crystal	space group	theory	calculated band-gap energy (incl. SOC) [eV]	measured
Y3Mg3PtGa2	P-62m	r²SCAN	0.00	-
lanthanum bismuthide (LaBi)	Fm-3m, cubic	HSE06	0.00	band gap 0 eV (NaCl type, a metal, no gap)
ScIrPdGa	I-4m2, tetragonal	r²SCAN	0.00	-
LaIr2SnAs	P4/nmm, tetragonal	HSE06	0.00	-
LaPtZnGe2	P4/nmm, tetragonal	r²SCAN	0.00	-
Au3Ge2	P-1, triclinic	r²SCAN	0.00	-
BaRuInP	P4/nmm, tetragonal	HSE06	0.00	-
Mg5Pd6Sb	Cmmm	r²SCAN	0.00	-
PtAuGa4	P4/mmm, tetragonal	r²SCAN	0.00	-
Sr2Y2Sn2S	I4/mmm, tetragonal	r²SCAN	0.00	-
Sc2CPo	P63/mmc, hexagonal	r²SCAN	0.00	-
Mg3PdPt2In3	P-62m, hexagonal	r²SCAN	0.00	-
silicon monotelluride (SiTe)	R-3m, rhombohedral	HSE06	0.00	SiTe (amorphous): optical gap 1.24 eV (mobility edge to mobility edge transition, pump-probe reflectivity)
Rb4Np3SbTe8	R-3m, rhombohedral	r²SCAN+rVV10	0.66	-
Pd12PtCu3	P4/mmm	r²SCAN	0.00	-
Zr3PdPt2ZnIn2	Amm2, orthorhombic	r²SCAN	0.00	-
Y6PtSe5	C2/m, monoclinic	HSE06	0.00	-
LaBiIn2Te4	P2/m, monoclinic	HSE06	0.00	-
Sr2PtAs3	Fmmm, orthorhombic	HSE06	0.00	-
HfZr3O	Pm-3m, cubic	r²SCAN	0.00	-
SrPtIn	Pnma, orthorhombic	r²SCAN	0.00	-
Hf3NiPd3As4	Pm, monoclinic	r²SCAN	0.00	-
Rb4K3LiBr8	R-3m, rhombohedral	HSE06	5.27	-
Y2IrGe6	Cmce, orthorhombic	r²SCAN	0.00	-